DFT results

| formula | space group | system | method | remark | calculated energy band gap [eV] |
|---|---|---|---|---|---|
| orthorhombic CaZrO3 | Pnma | at 8 GPa | DD-r2SCANH | - | 6.59 |
| orthorhombic TiAu4 | #62 | biaxial ε∥ = +1.5%, (001) plane | HSE06 | - | 0.00 |
| trigonal ZrSn2PtS8 | #156 | +1% uniaxial strain parallel to [1-100] | HSE06 | - | 1.36 |
| UCo5Si3 | P4/mmm | +2.25% biaxial strain in the (001) plane | r²SCAN | doubtful | 0.00 |
| AuNiF6 | P3 | - | HISS | - | 0.00 |
| ZnCl2 | R-3m | - | HSE06 | - | 5.70 |
| monoclinic Zn2SSe | #8 | +1% [100] uniaxial strain, lateral dimensions fixed | r²SCAN | - | 2.15 |
| Hf4Ti2SiGe3 | Amm2 | -2.4% uniaxial strain along [100] | BLYP | - | 0.00 |
| orthorhombic GaVO4 | #63 | in the AlVO4 lattice | HSE06 | - | 4.98 |
| Ba2AuCuAs2 | P-6m2 | at 2 GPa | r²SCAN | - | 0.00 |
| monoclinic LaFeC2 | #9 | - | TASK | - | 0.00 |
| monoclinic HfNbSe2Te2 | #12 | biaxial ε∥ = +1%, (100) plane | HSE06 | - | 0.00 |